Computed values

## amorphous In-Ga-Zn oxide (In:Ga:Zn = 2:1:1), O atom (bonded to 2 In and 2 Zn; 3.15 Å from the defect) at an O vacancy (charge 0; the missing O was bonded to 1 In and 2 Ga; nearest metals Ga at 1.1 Å, Ga at 1.7 Å, In at 2.6 Å, In at 3.0 Å and Zn at 3.3 Å)
LAK on r²SCAN geometries results
remark: such values missed their lab check; a learned potential made the glass
oxygen-17 quadrupolar coupling C_Q: 3.56 MHz

## amorphous InZnO_x (In/Zn = 2/1), O atom (bonded to 4 In; 2.60 Å from the defect) at an O vacancy (charge 0; the missing O was bonded to 3 In; nearest metals In at 1.6 Å, In at 2.0 Å, In at 2.4 Å, Zn at 3.1 Å and In at 3.5 Å)
HSE06 on r²SCAN geometries results
remark: such values missed their lab check; a learned potential made the glass
oxygen-17 quadrupolar coupling C_Q: -1.83 MHz

## amorphous InGaZnO4 cooled from the melt at 3 K/ps, O atom (bonded to 1 In, 1 Ga and 2 Zn; 3.80 Å from the defect) at an O vacancy (charge +2; the missing O was bonded to 2 In and 1 Ga; nearest metals Ga at 2.3 Å, In at 2.5 Å, Zn at 2.6 Å, In at 2.9 Å and Zn at 3.2 Å)
HSE06 on r²SCAN geometries results
remark: such values missed their lab check; a learned potential made the glass; includes a lasting rearrangement of the glass
oxygen-17 quadrupolar coupling C_Q: -3.33 MHz

## amorphous InGaO_x (In/Ga = 1/2), O atom (bonded to 3 Ga; 2.98 Å from the defect) at interstitial H (charge +1; as a hydroxyl; nearest metals Ga at 2.6 Å, Ga at 2.6 Å, Ga at 2.7 Å, Ga at 3.1 Å and In at 3.3 Å)
LAK on r²SCAN geometries results
remark: such values missed their lab check; a learned potential made the glass; includes a lasting rearrangement of the glass
oxygen-17 quadrupolar coupling C_Q: 5.83 MHz